Computed values

manganese titanium telluride MnTiTe3 [R-3, no. 148] / r2SCAN+rVV10 / average Bader volume of Mn: 13.2 Å3 / average Bader volume of Ti: 11.1 Å3 / average Bader volume of Te: 35.8 Å3
strontium calcium palladium germanide SrCaPd5Ge2 [P4/mmm, no. 123] / r²SCAN / imaginary part of the interband dielectric function at 0.5 eV: 56 / imaginary part of the interband dielectric function at 0.75 eV: 41 / imaginary part of the interband dielectric function at 1 eV: 28 / imaginary part of the interband dielectric function at 1.25 eV: 25 / imaginary part of the interband dielectric function at 1.5 eV: 16 / imaginary part of the interband dielectric function at 2 eV: 15
intermetallic ScPd5Cu2 [Pbam, no. 55] / r²SCAN / lightness (L*): 81 / CIELAB a*: 2 / CIE b*: 2 / C*_ab: 3
C24H20Cl2O2 [P-1, no. 2] / r2SCAN+rVV10 / number of electrons in occupied 3p states per Cl atom: 5.0 / DOS-weighted average of E − E_VBM over occupied Cl 3p states: -3.40 eV